DFT results

r2SCAN+U shifted to the HSE06 gap gives Co2O3 (space group Pbca) a refractive index n along [100] at λ = 589 nm of 2.84, a refractive index at 589 nm for light polarized along b of 2.90 and a real part of the refractive index for E ∥ c at 589 nm of 2.84. r2SCAN gives BaPtInSn2 (space group Imm2) an average Ba Bader charge of 1.26 e, an average Pt Bader charge of -1.34 e, an average In Bader charge of 0.25 e and an average Sn Bader charge of -0.09 e.